Computed values

r²SCAN+rVV10, harmonic gives NiRuSb2 in P2_1/m (element: Sb) a root-mean-square displacement of Sb along one axis at 298 K by r2SCAN with dispersion forces of 0.070 Å.